First-principles data

wurtzite aluminium nitride (P6₃mc), Ge_Al-Ge_Al pair, charge +1, spin 1/2, about Cs symmetry, nucleus: Al with 4 N at 1.87 to 1.89 Å, 3.17 Å from the atom with the most spin, mean of 2 alike; DD-PBE0 on HSE06 geometries (remark: this charge is never the stable one; the isotropic part lacks core polarization); ²⁷Al isotropic hyperfine coupling constant -8.96 MHz; ²⁷Al anisotropic hyperfine constant b (A∥ = a + 2b) -0.36 MHz